When Bi3CuTi5 (P63/mcm) is calculated with r2SCAN+rVV10, the net magnetic moment μ is 0.00 Bohr magnetons per atom.

We ran r²SCAN on Sr2MgAg2 (P4/mbm) and found that its net magnetic moment μ is 0.00 Bohr magnetons per atom.

When Al2Ca4Si2O11 (C2) is calculated with r²SCAN, the net magnetic moment μ is 0.00 Bohr magnetons per atom.

We ran r²SCAN on Nb4TaBa2O9 (P4/mmm) and found that its net magnetic moment μ is 0.00 Bohr magnetons per atom.

We ran r²SCAN on SnZn2SiAs4 (I-4) and found that its net magnetic moment μ is 0.00 Bohr magnetons per atom.

When ReV8Bi7O32 (P1) is calculated with HSEsol (remark: the magnetic order is undecided), the net magnetic moment μ is 0.08 Bohr magnetons per atom.

When Ga2SrB2O7 (Cmcm) is calculated with r²SCAN, the net magnetic moment μ is 0.00 Bohr magnetons per atom.

We ran r²SCAN on Hf2V2C3 (C2/m) and found that its net magnetic moment μ is 0.00 Bohr magnetons per atom.